{"formula": "the reaction MoCl4(g) + 2 H2O(g) → Mo(s) + O2(g) + 4 HCl(g)", "xc": "optB88-vdW//rev-vdW-DF2", "remark": "this method missed its lab check, putting depositions too far uphill", "electronic reaction energy ΔE_r [eV]": 5.57, "Gibbs free energy change at 200 °C for gaseous reactants and products each at 1 bar [eV]": 4.12, "Gibbs free energy change at 300 °C for gaseous reactants and products each at 1 bar [eV]": 3.90, "Gibbs free energy change at 400 °C for gaseous reactants and products each at 1 bar [eV]": 3.67}
{"formula": "process IrH(CO)4(gas) + 9/2 O3(gas) → Ir(solid) + 4 CO2(gas) + 9/2 O2(gas) + 1/2 H2O(gas)", "xc": "optB88-vdW//rev-vdW-DF2", "remark": "this method missed its lab check, putting depositions too far uphill", "electronic reaction energy ΔE_r [eV]": -17.41, "Gibbs free energy change at 200 °C for gaseous reactants and products each at 1 bar [eV]": -19.20, "Gibbs free energy change at 300 °C for gaseous reactants and products each at 1 bar [eV]": -19.61, "Gibbs free energy change at 400 °C for gaseous reactants and products each at 1 bar [eV]": -20.01}
{"formula": "reaction Ru(CH3)Cp(CO)2(g) + 14 N2O(g) → Ru(s) + 8 CO2(g) + 4 H2(g) + 14 N2(g)", "xc": "optB88-vdW//rev-vdW-DF2", "remark": "this method missed its lab check, putting depositions too far uphill", "electronic reaction energy ΔE_r [eV]": -33.79, "Gibbs free energy change at 200 °C for gaseous reactants and products each at 1 bar [eV]": -42.20, "Gibbs free energy change at 300 °C for gaseous reactants and products each at 1 bar [eV]": -43.69, "Gibbs free energy change at 400 °C for gaseous reactants and products each at 1 bar [eV]": -45.21}
{"formula": "process RhH(PF3)4(gas) + 9/2 O3(gas) → Rh(solid) + 4 POF3(gas) + 9/2 O2(gas) + 1/2 H2O(gas)", "xc": "rev-vdW-DF2", "remark": "this method missed its lab check, putting depositions too far uphill", "electronic reaction energy ΔE_r [eV]": -16.31, "Gibbs free energy change at 200 °C for gaseous reactants and products each at 1 bar [eV]": -18.43, "Gibbs free energy change at 300 °C for gaseous reactants and products each at 1 bar [eV]": -18.89, "Gibbs free energy change at 400 °C for gaseous reactants and products each at 1 bar [eV]": -19.33}